Computed values

rev-vdW-DF2 run on IrCp(CO)2 adsorbed on Ir(111) precovered with 1.9 (Cp) per nm², 1.61 nm² cell (remark: an adsorbate's ring lies on the surface, and has nearly left its metal; the layer has a lower arrangement that the search missed) finished: shortest bond between an Ir atom of the adsorbate and an Ir atom of the surface = 2.57 Å, closest C(ads)–Ir(surf) contact = 1.99 Å, longest C-C bond length in the adsorbate = 1.52 Å, longest intra-adsorbate Ir-C bond length = 2.13 Å, longest intra-adsorbate C-O bond length = 1.20 Å
rev-vdW-DF2 run on IrCl(CO)3 on the Si-terminated IrSi(011) surface (axes b < a < c) with a precoverage of 19.1 Ir per nm², 1.57 nm² surface supercell (remark: an adsorbed state may be short-lived; it may split as it lands) finished: shortest bond between an Ir atom of the adsorbate and an Ir atom of the surface = 2.71 Å, closest C(ads)–Ir(surf) contact = 1.95 Å, closest Cl(ads)–Ir(surf) contact = 2.30 Å, longest intra-adsorbate Ir-C bond length = 2.08 Å, longest intra-adsorbate C-O bond length = 1.19 Å, intra-adsorbate Ir–Cl bond length = 2.51 Å